First-principles data

| Formula | Symmetry | Method | Remark | Formation energy referenced to the Cm phases of In$_{2}$Ga$_{4}$Te$_{5}$Se and In$_{2}$Al$_{4}$Te$_{5}$Se [meV per atom] |
|---|---|---|---|---|
| In$_{2}$AlGa$_{3}$Te$_{5}$Se | Cm | MS-B86bl | doubtful: it includes the strain energy of another functional's geometry | 3.158 |
| In$_{2}$Al$_{3}$GaTe$_{5}$Se | Cm | HSE06+D3 | - | -8.606 |